Calculated properties

monoclinic Ba2BiSbO6, hafnium substituting for bismuth, 1-in-4 replacement by GAM (remark: doubtful: it includes the strain energy of another functional's geometry) → substitution energy -4.2 eV